scalar-relativistic r2SCAN run on single gas-phase pair of neutral B and Sc atoms, for the lowest state found, signed by the polarity of the scandium end finished: permanent dipole moment (PDM) at R = 0.1 Å = 1.87 D, permanent dipole moment (PDM) at R = 0.125 Å = 1.64 D, permanent dipole moment (PDM) at R = 0.15 Å = 1.40 D, permanent dipole moment (PDM) at R = 0.2 Å = 1.06 D, permanent dipole moment (PDM) at R = 0.25 Å = 2.78 D, permanent dipole moment (PDM) at R = 0.3 Å = 2.42 D
r2SCAN+rVV10//rev-vdW-DF2 run on the reaction Ru(C2H5)Cp(CO)* → Ru(C2H5)(CO)* + (Cp)* on Ru(0001) (remark: the same calculation in rev-vdW-DF2 missed its lab check; DFT didn't follow the whole path) finished: forward activation barrier from the adsorbed reactant = 0.64 eV
DFT-r2SCAN run on In-Ga-O in the amorphous phase (In:Ga at. ratio 3:1), Ga atom (bonded to 5 O; 2.79 Å from the defect) at interstitial H (charge -1; as a hydroxyl; nearest metals In at 2.6 Å, In at 2.6 Å, In at 2.7 Å, Ga at 2.8 Å and Ga at 2.9 Å) (remark: not checked against measurements; a learned potential made the glass; it may ionize in a larger cell; metals trap two of the electrons, and in HSE06 such forms are almost never as stable as charge +1; without the cell's charged background, about 0.2 eV higher per unit of positive charge; with the core hole its sign may differ) finished: initial-state gallium 1s core-electron binding energy minus its mean value in the film without defects = 0.41 eV, initial-state contribution to the Ga 1s binding energy shift, referenced to the same atom with no defect present = 0.21 eV
rev-vdW-DF2 run on MeCpH adsorbed on Si-terminated PtSi(011) (axes b < a < c), MeCpH: 1-methylcyclopentadiene (remark: this method missed its lab check on binding energies) finished: harmonic free energy of adsorption at 10 Pa and 200 °C = -0.70 eV, harmonic free energy of adsorption at 10 Pa and 300 °C = -0.40 eV, harmonic free energy of adsorption at 10 Pa and 400 °C = -0.11 eV
RPBE ΔSCF on r2SCAN+rVV10 geometries run on uncovered (111) face of CoSi2 with a terminal silicon–cobalt–silicon trilayer, C atom (bonded to H, 2 C and Zr; one of 5 alike) of intact adsorbed ZrCp(NMe2)3, adsorption density 0.91 nm⁻² (remark: its lab check passed, but had no case like this; the hole is probably overscreened in this small cell; a charge-transfer final state, so the main line may lie higher) finished: C 1s core-electron binding energy (CEBE) from EF on a scale anchored to one measured line = 284.99 eV
DFT-PBEsol run on polar orthorhombic (Pca21) ZrO2 with Y on 6.25% of the cation sites and compensating vacancies on 1.56% of the O sites, (001)-oriented film at +2% epitaxial strain, biaxial, one Zr30Y2O63 special quasirandom structure, uniform switching in which polar layers become spacers and vice versa (remark: not checked against measurements; the band's highest image may be no saddle) finished: switching barrier Eb = 12.8 meV per formula unit
ωB97M-V//r2SCAN+rVV10 run on trisilylamine adsorbed on fluorinated monoclinic HfO2(001), with 7.6 bridging F per nm², coverage 0.95 per nm², reacted: split into Si2NH6 (on Hf) and SiH3 (on O), 1 Si-N bond opened (remark: not checked against measurements; one of several forms of this termination; the surface is metastable, as it has a lower form; other products may be lower) finished: reactive adsorption energy from the gas (negative if exothermic) = -1.42 eV
DFT-r2SCAN run on amorphous multicomponent oxide with In, Ga and Zn cations in a mole ratio of 5:1:3, O atom (bonded to 3 In and 1 Zn; 3.86 Å from the defect) at interstitial H (charge -1; as H on metal; nearest metals In at 1.8 Å, Ga at 2.0 Å, Ga at 2.6 Å, Zn at 2.8 Å and In at 3.4 Å) (remark: such values missed their lab check; a learned potential made the glass; usually not the lowest form at this charge) finished: ¹⁷O QCC (C_Q) = 2.77 MHz, quadrupolar asymmetry parameter ηQ = 0.49
HSE06 ΔSCF on r2SCAN+rVV10 geometries run on NH2/NH-terminated β-Si3N4(0001) with 6.0 NH2 nm⁻² and 6.0 NH nm⁻², Al atom (in C2H11AlHfN3; bonded to 2 N and 2 C) of the adsorbed product of the step Hf-N-H* + AlMe3 → Hf-N-AlMe2* + CH4 (earlier: HfCl4 binds at N-H and loses Cl as HCl, then NH3 replaces the grafted group's Cl with NH2, releasing HCl (three times)), adsorption density 0.67 nm⁻² (remark: its lab check passed, but had no case like this; its calibration, in a metal, may not carry over; the product may have lower forms) finished: BE(Al 2p3/2) relative to E_vac of the surface prior to adsorption (single-line experimental calibration) = 75.75 eV
harmonic transition-state theory on optB88-vdW//rev-vdW-DF2 run on Ta(CH3O)2* + H* -> Ta(CH3O)* + CH3OH* step on the Si-terminated TaSi2(10-12) slab (remark: the same calculation in rev-vdW-DF2 missed its lab check on barriers; a lower path, on which other bonds change too, may exist) finished: log10 of the forward reaction rate per site in s⁻¹ at unit coverages and 200 °C = -4.4, log10 of the forward reaction rate per site in s⁻¹ at unit coverages and 300 °C = -1.3, log10 of the forward reaction rate per site in s⁻¹ at unit coverages and 400 °C = 1.0, log10 of the reverse rate coefficient in s⁻¹ per surface site at 300 °C, for unit coverages of the reacting species = 8.1
transition-state theory on rev-vdW-DF2//r2SCAN+rVV10 run on amorphous SiO2 surface with an OH density of 4.1 nm⁻², reaction O-[C6H12BO2]* + MoCl5 → O-MoCl4* + [C6H12BO2]Cl at a full inhibitor layer of pinacolborane (bound by HBpin + H* → BC6H12O2* + H2; 2.8 per nm²), at a gas pressure of 10 Pa, in a 1.45 nm² simulation cell (remark: not checked against measurements; one patch of a glass that a learned potential made; the reference layer relaxed to a lower form; the slab has a lower form; with estimated vibrations) finished: log10(net TOF / s⁻¹) at 250 °C, without competing reactions = -16.7, log10(net TOF / s⁻¹) at 400 °C, without competing reactions = -13.1, log10(net TOF / s⁻¹) at 550 °C, without competing reactions = -10.8
LAK on r2SCAN geometries run on amorphous multicomponent oxide with In, Ga and Zn cations in a mole ratio of 1:1:2, hydroxyl's O at interstitial H (charge -1; with two electrons trapped on metals) (remark: such values missed their lab check; a learned potential made the glass; some sites may ionize in a larger cell; some sites aren't minima in HSE06; most sites include a lasting rearrangement of the glass; most sites are probably less stable than at charge +1) finished: mean abs(C_Q) of ¹⁷O over 21 sites = 5.82 MHz, lowest absolute value of C_Q(¹⁷O) across 21 sites = 3.16 MHz, maximum magnitude of the ¹⁷O quadrupolar coupling constant C_Q over 21 sites = 7.25 MHz, 1σ spread in the magnitude of C_Q(¹⁷O) across 21 sites = 1.06 MHz, size of the quadrupole coupling C_Q of ¹⁷O (mean over the 4 sites where it's bonded to 1 In, 1 Ga and 1 Zn) = 5.29 MHz, ¹⁷O C_Q magnitude (mean of the 9 sites with 1 In and 2 Zn neighbors) = 5.88 MHz
transition-state theory on r2SCAN+rVV10 run on (3 NH2 + 1 NH3) per 4 top Al atoms on AlN(0001), reaction N-H* + hexyne → N-(hexyne·H)* (hexyne = 3-hexyne), at a gas pressure of 10 Pa, in a 1.00 nm² simulation cell (remark: this method missed its lab check on sticking probabilities; a higher saddle may lie on the way; a lower path may exist; the polar slab has an unscreened field) finished: Arrhenius parameter Ea for the rate constant from the adsorbed state at 250 °C = 1.85 eV, log₁₀ of the Arrhenius prefactor for the surface reaction starting from the adsorbed state, in s⁻¹, at 250 °C = 11.3, log k (base 10, k in s⁻¹) for the surface reaction from the adsorbed state at 250 °C = -6.5, log10(k_rev/s⁻¹) at 250 °C = -2.9, log10(r_fwd / s⁻¹) per site at 250 °C, reverse reaction neglected = -14.6
ωB97M(2) with measured sublimation enthalpies run on Mo(PF3)6/H2O2 process for Mo, Mo(PF3)6(g) + 6 H2O2(g) → Mo(s) + 6 POF3(g) + 6 H2O(g) (remark: the same calculation in ωB97M-V missed its lab check) finished: reaction enthalpy at 298 K = -21.61 eV
transition-state theory with Eckart tunneling on ωB97M-V//ωB97X-D3(BJ) run on gas-phase reaction HfI4 + Si(NH2)4 → Hf(NHSi(NH2)3)I3 + HI, second reactant: a molecular model of an amino group; surface modeled: silicon nitride (remark: not checked against measurements; the pair has a much lower bound form, so the molecule may stay on the site instead; another of the model's groups binds in the highest saddle, which may lie too low; overstated, as the saddle lies below the reactants; the pair may be trapped as a complex) finished: log₁₀ of the rate coefficient in cm³ molecule⁻¹ s⁻¹ at 100 °C in the high-pressure limit = -12.3, log₁₀ of the rate coefficient in cm³ molecule⁻¹ s⁻¹ at 200 °C in the high-pressure limit = -12.8, log₁₀ of the rate coefficient in cm³ molecule⁻¹ s⁻¹ at 300 °C in the high-pressure limit = -13.2, log₁₀ of the rate coefficient in cm³ molecule⁻¹ s⁻¹ at 400 °C in the high-pressure limit = -13.4
DFT-r2SCAN run on Si2N2O (Cmc2_1), O_{N}, defect charge of -1 (remark: such values missed their lab check; the frozen core may make Si's shifts 10 to 20% too large) finished: initial-state shift in Si 2p core-electron binding energy (ΔCEBE) from its perfect-crystal value, for a single atom 1.4 Å from the defect center = -0.76 eV, initial-state shift in Si 2p core-electron binding energy (ΔCEBE) from its perfect-crystal value, for a single atom 1.8 Å from the defect center = -0.93 eV, initial-state shift in Si 2p core-electron binding energy (ΔCEBE) from its perfect-crystal value, for a single atom 2.2 Å from the defect center = -1.32 eV, initial-state shift in Si 2p core-electron binding energy (ΔCEBE) from its perfect-crystal value, for a single atom 3.3 Å from the defect center = -0.60 eV, initial-state shift in Si 2p core-electron binding energy (ΔCEBE) from its perfect-crystal value, for a single atom 3.4 Å from the defect center = -0.46 eV, initial-state shift in Si 2p core-electron binding energy (ΔCEBE) from its perfect-crystal value, for a single atom 4.0 Å from the defect center = -0.92 eV
ωB97M-V//ωB97X-D3(BJ) run on gas-phase dissociation MoO2(OMe)⁻ → MoO2 + OCH3⁻ (remark: not checked against measurements) finished: dissociation energy at 0 K = 4.81 eV
LAK + Boltzmann transport with a constant mean free path run on Ba2Bi (I4/mmm), geometry optimized at the r²SCAN level (remark: the same calculation in r2SCAN missed its lab check; without dispersion, so weakly bound layers or chains may lie too far apart; the mean Hall coefficient's sign depends on the scattering that is assumed; so anisotropic that a polycrystal's value can lie far from the mean) finished: ordinary low-field Hall coefficient RH for B ∥ a at 295 K (negative for electrons) = -20.5 ×10⁻¹⁰ m³/C, 295 K low-field ordinary Hall coefficient (B along c, electrons negative, holes positive) = -3.02 ×10⁻¹⁰ m³/C, orientationally averaged weak-field ordinary Hall coefficient at 295 K = -14.7 ×10⁻¹⁰ m³/C
harmonic transition-state theory on rev-vdW-DF2 run on dissociation of adsorbed SiH2N(CH3)2 into adsorbed SiHN(CH3)2 and H on W(110) (remark: this method missed its lab check on barriers) finished: log10 of the reverse rate coefficient in s⁻¹ per surface site at 300 °C, for unit coverages of the reacting species = 10.0
RPBE//rev-vdW-DF2 run on adsorbed cyclic CCHCHCHCHCH on the TiN(100) surface exposing both N and Ti (remark: the same calculation in rev-vdW-DF2 missed its lab check) finished: formation energy relative to CH4(g) and H2(g) = 7.82 eV
collision-limit rate theory on CCSD(T)//ωB97X-D3(BJ) run on ligand-exchange pathway from HfF4 + TiCl4 to HfClF3 + TiCl3F in the gas phase (remark: not checked against measurements; no saddle was found, and the real rate may be far lower) finished: log10 of an upper limit on the rate constant (cm³ molecule⁻¹ s⁻¹) at 100 °C in the high-pressure limit = -9.8, log10 of an upper limit on the rate constant (cm³ molecule⁻¹ s⁻¹) at 200 °C in the high-pressure limit = -9.7, log10 of an upper limit on the rate constant (cm³ molecule⁻¹ s⁻¹) at 300 °C in the high-pressure limit = -9.7, log10 of an upper limit on the rate constant (cm³ molecule⁻¹ s⁻¹) at 400 °C in the high-pressure limit = -9.6
r2SCAN+rVV10 run on dangling bond on a germanium atom with two Ge and one O nearest neighbors, in the vicinity of the GeO2/Ge(001) interface, 0.9 Å into the Ge from interface 1, total charge 0, reaction: Ge-H + HF → Ge-F + H2 (remark: one path at one site in one model; not checked against measurements) finished: activation energy of the forward reaction = 1.55 eV, barrier height for the reverse reaction = 1.64 eV, energy of the final state relative to the initial state = -0.09 eV
transition-state theory on ωB97M-V//r2SCAN+rVV10 run on amorphous TiO2 with 4.1 OH groups per square nanometer and the Mo(CO)5 adsorbate left when Mo(CO)6 reacts and CO leaves, reaction Mo(CO)5* + H2 → Mo(CO)4(H2)* + CO, at a gas pressure of 10 Pa, in a 1.46 nm² simulation cell (remark: not checked against measurements; one patch of a glass that a learned potential made; the ligand could probably leave far faster unaided) finished: log k (base 10, k in s⁻¹) for the surface reaction from the adsorbed state at 250 °C = 4.8
ωB97M-V//r2SCAN+rVV10 run on m-ZrO2(-111) hydroxylated with 4.5 bridging OH nm⁻², reaction O-H* + Hf(NMe2)4 → O-Hf(NMe2)3* + HNMe2 (Hf(NMe2)4 = tetrakis(dimethylamido)hafnium) at a full inhibitor layer of aniline (bound by aniline + OH* → C6H6N* + H2O; 2.3 per nm²), 1.33 nm² surface unit cell (remark: not checked against measurements; the top may be a constrained point on the way into the layer) finished: saddle-point energy relative to the isolated reactants = -0.59 eV, ΔETS = ETS(with inhibitor) − ETS(without inhibitor), best site on each surface = 2.05 eV
ωB97M-V without VV10//ωB97X-D3(BJ) run on gaseous InF3(NHMe2), name: (dimethylamine)trifluoroindium (remark: not checked against measurements) finished: average static electronic dipole polarizability = 9.71 Å3
PBEsol on HSE06 geometries run on bixbyite In2O3 (Ia-3), Mg on In's site, charge 0, spin 1/2, on the In site with 6 O at a mean 2.19 Å, about C2 symmetry, nucleus: In with 6 O at 2.17 to 2.23 Å, 2.23 Å from the atom with the most spin, mean of 2 alike (remark: a lower, rearranged state exists) finished: NQCC of ¹¹⁵In = 144 MHz, ∫(ρ↑ − ρ↓) dV over the atom's Voronoi cell = -0.003 electrons
scalar-relativistic LDA run on single gas-phase pair of neutral Ga and Ag atoms, lowest-energy electronic solution found, vs. two non-interacting atoms (remark: not checked against measurements) finished: interaction potential at an internuclear distance of 1.3 Å = 38.35 eV, interaction potential at an internuclear distance of 1.4 Å = 23.20 eV, interaction potential at an internuclear distance of 1.5 Å = 13.61 eV, interaction potential at an internuclear distance of 1.6 Å = 7.488 eV, interaction potential at an internuclear distance of 1.8 Å = 1.054 eV, interaction potential at an internuclear distance of 2 Å = -1.538 eV
HSE06 on r2SCAN geometries run on amorphous InGaZnO4 with a low mass density of 5.53 g cm⁻³, Ga atom (bonded to 4 O; 3.69 Å from the defect) at interstitial H (charge -1; as H on metal; nearest metals In at 1.7 Å, Ga at 2.9 Å, In at 2.9 Å, Ga at 3.4 Å and Ga at 3.5 Å) (remark: such values missed their lab check; a learned potential made the glass; usually not the lowest form at this charge; includes a lasting rearrangement of the glass; the sign means little, as η is near 1) finished: ⁷¹Ga NMR quadrupolar coupling parameter C_Q = 18.8 MHz
HSE06+rVV10 on r2SCAN+rVV10 geometries run on one Mn atom on free-standing monolayer 1H-MoSe2 with a vacancy of one Mo and all its six Se neighbours (remark: the same calculation in r2SCAN+rVV10 missed its lab check; the empty opening is metastable; a lower state that displaces an atom of the sheet isn't counted) finished: E_ads at the most favorable site, referenced to the isolated atom, positive for binding = 4.56 eV, energy at the most stable site relative to an adatom on the pristine sheet = -3.88 eV
HISS run on Si-I, Fe_{i}–H_{i} center, total magnetic moment 2 μB for q = +1 and 3 μB for q = 0, metastable configuration at q = +1 finished: ΔQ in the one-dimensional configuration coordinate diagram (+1/0) = 1.44 amu^½ Å, largest single-atom relaxation between charge states +1 and 0 = 0.16 Å
r2SCAN+rVV10//rev-vdW-DF2 run on the reaction CHC(O)O* → CO2* + CH* on Ir(111) (remark: not checked against measurements) finished: reaction energy with each species adsorbed separately = -0.68 eV
rev-vdW-DF2 run on saddle point for O migration into the Si-terminated (111) surface of NiSi2, 2.0 O atoms per nm², between the lowest-energy site up to 2.58 Å below the surface and the lowest-energy site 2.58–5.16 Å below it finished: maximum relaxation distance of any host atom = 0.58 Å, energy cost of distorting the host lattice = 1.44 eV